Simulation summary

* Y8GeAs4S3 (space group R-3m, no. 166), neutral antisite As on the S sublattice (As_S), 32-atom supercell: DFT (r2SCAN) density of states within about 0.4 eV of the Fermi level 0.192 states/eV per atom
* K2PbMo2O8 (space group R-3m): hybrid DFT (HSE06) lattice constant a 6.074 Å, lattice constant c 20.89 Å, density 4.517 g/cm³, mean distance to the nearest neighbour 1.948 Å, mean distance from Mo to its 4 nearest neighbours 1.760 Å